revPBE predicts that Si3C2Ge [Imm2] has a density of electronic states g(E) within roughly 0.2 eV on either side of the Fermi level of 0.129 states/eV per atom.
PBE gives Pd3GaBiS2 [R-3m] (under biaxial strain of -1.5% in the (10-10) plane) a calculated bandgap energy of 0.00 eV.